| compound | system | method | Bader atomic charge Q(Al) of the reacting atom in the transition-state structure [e] | Bader atomic charge Q(C) of the reacting atom in the transition-state structure [e] |
|---|---|---|---|---|
| adsorbate-free Re(0001) | reaction AlMe3 → AlMe2* + Me* (dissociative adsorption), 1.05 nm² cell | r²SCAN+rVV10 | 2.25 | -0.51 |